Computed values

Calculations on Co6MoTi in No. 123 (P4/mmm order with 67% unlike pairs) with SevenNet-0 (machine-learned potential) yield an average volume per atom of 12 Å^3/atom.

Calculations on orthorhombic Sr2Ge in Pnma with DFT (r2SCAN) yield a harmonic mean of the directional hole effective masses of 0.322 m_0.